Calculated properties

Formula	System	Method	Remark	Result
single Ge-for-Si substitution 5.0 Å under the mixed Ni–Si termination of NiSi(010)	shortest axis b, longest axis c	r2SCAN+rVV10 on rescaled rev-vdW-DF2 geometries	the same calculation in rev-vdW-DF2 missed its lab check on pure metals	substitution energy E$_{sub}$ (Ge on the Si site, elemental solid reference states) 0.49 eV
In_Ti point defect 4.2 Å beneath the Al-terminated (110) surface of γ-TiAl	planes indexed using the cell with four atoms	r2SCAN+rVV10 on rescaled rev-vdW-DF2 geometries	the same calculation in rev-vdW-DF2 missed its lab check on pure metals; the slab may have a lower magnetic state	substitutional impurity formation energy (μ_In set by gaseous InH$_{3}$ minus 3/2 H$_{2}$, μ_Ti by bulk solid Ti) -1.15 eV
one Ag atom filling a monovacancy 4.0 Å beneath the Rh(110) surface	-	r2SCAN+rVV10 on rescaled rev-vdW-DF2 geometries	the same calculation in rev-vdW-DF2 missed its lab check on pure metals	substitution energy E$_{sub}$ (Ag on the Rh site, elemental solid reference states) 1.06 eV; segregation energy E$_{seg}$ with respect to the same type of site at a depth of 5.2 Å (negative if this site is favoured) -0.05 eV
Ru_Mo defect 5.0 Å beneath the Si-terminated surface of tetragonal MoSi$_{2}$(112)	-	rev-vdW-DF2	this method missed its lab check on pure metals	substitution energy E$_{sub}$ (Ru on the Mo site, elemental solid reference states) 0.07 eV
I in place of one N atom 4.3 Å below the TiN(100) surface	-	rev-vdW-DF2	this method missed its lab check on pure metals; run without spin, though it may be magnetic	substitution energy (I taken from gaseous HI minus ½ H2, N returned to gaseous NH3 minus 3/2 H2) 10.40 eV
substitutional Zn on the Ta site in amorphous TaN	mean value over the sites sampled	r²SCAN	not checked against measurements; a learned potential made the glass	substitutional defect formation energy (bulk Zn and bulk Ta reservoirs) 1.86 eV
Si in place of one W atom 2.2 Å below the W(110) surface	-	rev-vdW-DF2	this method missed its lab check on pure metals	substitution energy E$_{sub}$ (Si on the W site, elemental solid reference states) 0.63 eV; segregation energy E$_{seg}$ with respect to the same type of site at a depth of 4.4 Å (negative if this site is favoured) 0.14 eV
Ti-doped stepped Ir(211) (one dopant atom on the Ir site 4.6 Å below the surface)	-	r2SCAN+rVV10 on rescaled rev-vdW-DF2 geometries	the same calculation in rev-vdW-DF2 missed its lab check on pure metals	substitution energy E$_{sub}$ (Ti on the Ir site, elemental solid reference states) -2.71 eV
single Ga_Si defect 4.2 Å beneath the Si-terminated TaSi$_{2}$(10$\bar{1}$2) surface	-	BEEF-vdW on rescaled rev-vdW-DF2 geometries	the same calculation in rev-vdW-DF2 missed its lab check on pure metals	substitutional impurity formation energy (μ_Ga set by gaseous GaH$_{3}$ minus 3/2 H$_{2}$, μ_Si by bulk solid Si) -0.75 eV
single Si-for-Co substitution 2.1 Å under the mixed Al–Co termination of CoAl(110)	-	BEEF-vdW on rescaled rev-vdW-DF2 geometries	the same calculation in rev-vdW-DF2 missed its lab check on pure metals; metastable, as a structure with a displaced host atom lies lower	substitution energy of Si for Co relative to solid Si and ferromagnetic bulk Co 1.28 eV; segregation energy E$_{seg}$ with respect to the same type of site at a depth of 4.1 Å (negative if this site is favoured) -0.88 eV
Mo in place of one Cu atom 5.4 Å below the Cu(100) surface	-	r2SCAN+rVV10 on rescaled rev-vdW-DF2 geometries	the same calculation in rev-vdW-DF2 missed its lab check on pure metals	substitution energy E$_{sub}$ (Mo on the Cu site, elemental solid reference states) 1.86 eV
S in place of one Si atom 3.1 Å below the Si-terminated PtSi(011) surface	axes b < a < c	r2SCAN+rVV10 on rescaled rev-vdW-DF2 geometries	the same calculation in rev-vdW-DF2 missed its lab check on pure metals	S_Si defect formation energy with chemical potentials from gas-phase H$_{2}$S minus H$_{2}$ for S and the elemental solid for Si 2.37 eV; segregation energy E$_{seg}$ with respect to the same type of site at a depth of 5.1 Å (negative if this site is favoured) 0.33 eV
substitutional Sc on one Si site 4.4 Å below the Si-terminated C54-TiSi$_{2}$(111) surface	crystal axes a, b, c in order of increasing length	r2SCAN+rVV10 on rescaled rev-vdW-DF2 geometries	the same calculation in rev-vdW-DF2 missed its lab check on pure metals; the clean surface is partly reconstructed	substitution energy E$_{sub}$ (Sc on the Si site, elemental solid reference states) 0.96 eV
C in place of one Ta atom 0.9 Å below the N-terminated ε-TaN(10-11) surface	C relaxes off the site	BEEF-vdW on rescaled rev-vdW-DF2 geometries	the same calculation in rev-vdW-DF2 missed its lab check on pure metals; a host atom moved far off its site	ΔE$_{f}$(C_Ta) vs. CH$_{4}$(g) − 2 H$_{2}$(g) and solid Ta 3.93 eV; segregation energy E$_{seg}$ with respect to the same type of site at a depth of 3.3 Å (negative if this site is favoured) -2.48 eV
one F atom filling a monovacancy 4.7 Å beneath the Al(111) surface	F displaced from the lattice site after relaxation	r2SCAN+rVV10 on rescaled rev-vdW-DF2 geometries	the same calculation in rev-vdW-DF2 missed its lab check on pure metals	incorporation energy of F in place of Al (F supplied by gaseous HF minus ½ H$_{2}$, displaced atom going to crystalline Al) 0.27 eV
one tungsten atom incorporated on the silicon sublattice in the outermost plane of the silicon-terminated (110) face of Mo$_{3}$Si	-	r2SCAN+rVV10 on rescaled rev-vdW-DF2 geometries	the same calculation in rev-vdW-DF2 missed its lab check on pure metals	substitution energy E$_{sub}$ (W on the Si site, elemental solid reference states) 3.40 eV; segregation energy E$_{seg}$ with respect to the same type of site at a depth of 3.2 Å (negative if this site is favoured) 1.09 eV
substitutional La on the W site in amorphous W$_{2}$N	mean value over the sites sampled	RPBE on r2SCAN geometries	not checked against measurements; a learned potential made the glass	substitutional defect formation energy (bulk La and bulk W reservoirs) 1.87 eV
C-doped Ta(110) (one substitutional C in the topmost layer)	C displaced from the lattice site after relaxation	BEEF-vdW on rescaled rev-vdW-DF2 geometries	the same calculation in rev-vdW-DF2 missed its lab check on pure metals	ΔE$_{f}$(C_Ta) vs. CH$_{4}$(g) − 2 H$_{2}$(g) and solid Ta 1.44 eV; segregation energy E$_{seg}$ with respect to the same type of site at a depth of 4.6 Å (negative if this site is favoured) -1.66 eV
Cu in place of one Si atom in the top plane of the Co/Si-terminated CoSi(100) surface	-	BEEF-vdW on rescaled rev-vdW-DF2 geometries	the same calculation in rev-vdW-DF2 missed its lab check on pure metals; the clean slab may be magnetic	substitution energy E$_{sub}$ (Cu on the Si site, elemental solid reference states) 1.55 eV
O_W defect 1.2 Å beneath the Si-terminated surface of tetragonal WSi$_{2}$(112)	O displaced from the lattice site after relaxation	BEEF-vdW on rescaled rev-vdW-DF2 geometries	the same calculation in rev-vdW-DF2 missed its lab check on pure metals; metastable, as the impurity lies lower away from the site	O_W defect formation energy with chemical potentials from gas-phase H$_{2}$O minus H$_{2}$ for O and the elemental solid for W 1.81 eV; segregation energy E$_{seg}$ with respect to the same type of site at a depth of 5.1 Å (negative if this site is favoured) -1.69 eV
Br-substituted CoSi$_{2}$(110) (one Co replaced in the terminating Co/Si plane)	Br displaced from the lattice site after relaxation	BEEF-vdW on rescaled rev-vdW-DF2 geometries	the same calculation in rev-vdW-DF2 missed its lab check on pure metals	E$_{sub}$ (Br from HBr(g) − ½ H$_{2}$(g), Co to FM bulk Co) 0.15 eV; segregation energy E$_{seg}$ with respect to the same type of site at a depth of 3.8 Å (negative if this site is favoured) -4.24 eV
Al-terminated Al$_{3}$Ti(110) with one Ti atom 1.3 Å below the surface replaced by Hf	-	RPBE on rescaled rev-vdW-DF2 geometries	the same calculation in rev-vdW-DF2 missed its lab check on pure metals	substitution energy E$_{sub}$ (Hf on the Ti site, elemental solid reference states) 0.09 eV
Si-terminated IrSi(011) with one Ir atom 3.5 Å below the surface replaced by Mg	shortest axis b, longest axis c	RPBE on rescaled rev-vdW-DF2 geometries	the same calculation in rev-vdW-DF2 missed its lab check on pure metals	substitution energy E$_{sub}$ (Mg on the Ir site, elemental solid reference states) 0.63 eV
Cl-substituted IrAl(110) (one Al replaced in the terminating Al/Ir plane)	Cl displaced from the lattice site after relaxation	rev-vdW-DF2	this method missed its lab check on pure metals	incorporation energy of Cl in place of Al (Cl supplied by gaseous HCl minus ½ H$_{2}$, displaced atom going to crystalline Al) 2.00 eV; segregation energy E$_{seg}$ with respect to the same type of site at a depth of 4.4 Å (negative if this site is favoured) -4.90 eV